Computed values

Formula & Space group & Theory & R(450 nm) [%] & R(550 nm) [%] & R(633 nm) [%] & R(650 nm) [%] \\
\hline
Rh5GeSi2 & Pbam & DFT-r2SCAN & 52 & 55 & 57 & 57 \\